Simulation summary

formula & system & functional & remark & result \\
\hline
gas-phase dissociative electron attachment e⁻ + InCl2(hfac) → InCl(hfac) + Cl⁻ & hfac: hexafluoroacetylacetonato & PBE0-D3(BJ)//ωB97X-D3(BJ) & not checked against measurements & thermochemical onset at 0 K 0.27 eV \\
amorphous In-Ga oxide (In:Ga = 1:1) & O atom (neighbours Ga at 1.96 Å (which has 5 O), In at 2.17 Å (5 O), In at 2.19 Å (5 O), In at 2.37 Å (6 O); 2.93 Å from the defect) at interstitial H (charge -1; as H on metal; nearest metals In at 1.7 Å, Ga at 2.7 Å, In at 2.8 Å, Ga at 2.8 Å and Ga at 3.4 Å) & r2SCAN & such values missed their lab check; a learned potential made the glass; usually not the lowest form at this charge & ¹⁷O quadrupolar coupling constant C_Q 3.63 MHz; electric field gradient asymmetry parameter 0.53 \\
cod adsorbed on Ir(100) & cod: 1,5-cyclooctadiene & detailed balance with unit sticking on RPBE//rev-vdW-DF2 & the same calculation in rev-vdW-DF2 missed its lab check on binding energies & log10(kd/s⁻¹) for desorption at 200 °C 10.1; log10(kd/s⁻¹) for desorption at 300 °C 11.7; log10(kd/s⁻¹) for desorption at 400 °C 12.7 \\
tetragonal magnesium difluoride & C-for-Mg substitution, Δμi = 0 for all elements, relative to the elemental phases & HSE06 & not checked against measurements & E_form (EF at midgap) 12.68 eV; defect charge state q (EF at midgap) 1 e; formation energy at the VBM for charge state +2 3.48 eV; formation energy at the VBM for charge state +1 7.95 eV; formation energy at the VBM for charge state 0 12.85 eV; formation energy at the VBM for charge state -1 18.68 eV \\
amorphous multicomponent oxide with In, Ga and Zn cations in a mole ratio of 10:1:1 & O atom (neighbours Zn at 1.95 Å (which has 4 O), In at 2.18 Å (5 O), In at 2.20 Å (4 O), In at 2.20 Å (5 O); 2.47 Å from the defect) at interstitial H (charge -1; as H on metal; nearest metals In at 1.9 Å, In at 2.0 Å, Zn at 2.5 Å, In at 3.0 Å and In at 3.6 Å) & HSE06 on r²SCAN geometries & such values missed their lab check; a learned potential made the glass; usually not the lowest form at this charge & ¹⁷O quadrupolar coupling constant C_Q -0.86 MHz; electric field gradient asymmetry parameter 0.88 \\
α-cristobalite SiO2(101) with 4.9 single silanols per nm² & band of the Si-O stretch of OH bonded to Si (the lower in wavenumber of 2 such; one mode per cell) at the reacting site after the step O-H* + SiMe2(NMe2)2 → O-SiMe(NMe2)2* + CH4, 1.6 nm² cell & PBEsol & not checked against measurements; the product may have lower forms; rough, from few k-points & in-plane IR intensity per cell (x + y) 64 km/mol \\
monoclinic gallia & defect pair of an Al-for-Ga substitution and a Zn-for-Ga substitution, charge -1, on the Ga site with 6 O at 1.94 to 2.07 Å, atom: Al with 6 O at 1.84 to 2.03 Å, part of the defect & r2SCAN & - & net Bader charge on Al in the ground state 2.53 e \\
β-Si3N4(0001) with 6.0 × 10¹⁴ NH2/cm² and 6.0 × 10¹⁴ NH/cm² & etch step (*N)2Si(OH)2 + H2O(g) + H2O(g) → (*N)Si(OH)3 + *NH + H2O(g) (H2O breaking the Si-N back bond, with a second H2O as the proton's relay; once the site has reacted with 1 H2O; the site also has a dative bond to *NH2), computational cell spanning 1.50 nm² in the surface plane & r²SCAN+rVV10 & - & zero-point contribution to the pre-reaction co-adsorption energy of the two molecules 0.20 eV \\